Simulation summary

| compound | symmetry | theory | remark | E_f [eV/atom] | observed |
|---|---|---|---|---|---|
| φ-Mn₃Al₁₀ | - | DFT (LDA) | doubtful: it includes the strain energy of another functional's geometry | -0.24 | - |
| Bi1 Ga1 Sn1 Te1 | R3m | r2SCAN+D3(BJ) | - | -0.13 | - |
| Co5 Cu2 Ru1 | Immm | DFT-r2SCAN | - | 0.14 | - |
| Ag1 Se3 Sn2 | Immm | DFT-r2SCAN | - | -0.35 | - |
| Al5 As6 In1 | C2 | r2SCAN+D4 | - | -0.57 | - |
| Mn1 Si3 Sn3 V2 | C2 | BEEF-vdW | doubtful: it includes the strain energy of another functional's geometry | 0.13 | - |
| V3PO7 | R3m | r2SCAN+D3(BJ)-ATM | doubtful: it includes the strain energy of another functional's geometry | -2.58 | - |
| Al1 Ga1 Ir2 Mg1 Ni1 Zr3 | Pm | TM | doubtful: it includes the strain energy of another functional's geometry | -0.68 | - |
| Bi1 Ge2 O10 Sb3 | P1 | DFT-r2SCAN | - | -1.57 | - |
| Al3 Pd1 | Pnma | r2SCAN+D3(BJ) | - | -0.47 | - |
| N1 P1 Sr2 Zn1 | P2₁/m | DFT-PBEsol | - | -0.86 | - |
| CoPt3Ni3 | Imm2 | DFT-PBEsol | - | -0.04 | - |
| Al5 N1 P4 | Imm2 | PET-MAD-S 1.6 (machine-learned potential) | - | -0.77 | - |
| Zr4Fe2Pt2Sb3As | C2 | DFT-HSE06 | - | -0.76 | - |
| Al3 Pd1 Sr1 | I4mm | optB86b-vdW | doubtful: it includes the strain energy of another functional's geometry | -0.56 | - |
| ordered LuSe₀.₇₅S₀.₂₅ | Pm3̄m | DFT-r2SCAN | - | -1.84 | - |
| Sc2Se2Te | Immm | DFT (LDA) | doubtful: it includes the strain energy of another functional's geometry | -1.53 | - |
| Ta4Ir | I4/m | DFT-PBEsol | - | -0.30 | - |
| Ag1 Au2 Ga2 Sc1 | P3̄m1 | PET-OMAD-S (machine-learned potential) | - | -0.48 | - |
| CuAu3Ag2In4Sn2 | Fmm2 | PET-OMAD-S (machine-learned potential) | - | -0.09 | - |
| La2Co2Ge2N | C2/m | DFT-PBEsol | - | -0.81 | - |
| As1 Ti1 V1 | P4/nmm | DFT (LDA) | doubtful: it includes the strain energy of another functional's geometry | -0.84 | - |
| palladium silicide | P6̄2m | r2SCAN+rVV10 | - | -0.70 | formation enthalpy = -0.828 eV/atom (298 K) |
| NiPd5C2 | C2 | DFT-r2SCAN | - | 0.15 | - |
| Cs4 S1 Se4 Te1 | Cm | DFT-r2SCAN | - | -1.00 | - |
| Cd2 Mg2 S1 Te3 | Cm | DFT-HSE06 | - | -0.88 | - |
| Ni3Cu5In4 | P-3m1 | PET-OMat-S (machine-learned potential) | - | 0.00 | - |
| Ag1 Co1 Cu1 | C2/m | MACE-MPA-0 (machine-learned potential) | - | 0.22 | - |
| Y2Pd6Sb3 | P-62m | r2SCAN-L | doubtful: it includes the strain energy of another functional's geometry | -0.65 | - |
| Sc4IrCoNi2 | R-3m | DFT-r2SCAN | - | -0.60 | - |
| Ga2 La1 Ni1 Ru1 | P4/nmm | MACE-MPA-0 (machine-learned potential) | - | -0.54 | - |
| Al2 Ba1 Zn1 | R3̄m | DFT-PBEsol | - | -0.16 | - |